DFT results

magnesium chromate (C2/m), (110) facet, O-terminated, with O and Mg beneath, from the bulk band edges by HSE06 -> electron affinity (EA) 4.3 eV
LiMnVF6 (P42nm), (100) surface, ending in 3 F over LiMnV by r²SCAN+U -> filled surface-state level above Ev 0.10 eV, isotropic surface stress f (tensile positive) 0.1 N/m